Simulation summary

* ZrTe (P-6m2), dilute Si solute: r2SCAN meta-GGA (remark: it replaces Te) solution enthalpy at the solid solubility limit 0.98 eV, solute misfit volume -6.9 Å³ per solute atom
* AlB2-type MnB2, Au at infinite dilution: r2SCAN meta-GGA (remark: it replaces B) solution enthalpy at the solid solubility limit 4.79 eV, solute misfit volume 18.5 Å³ per solute atom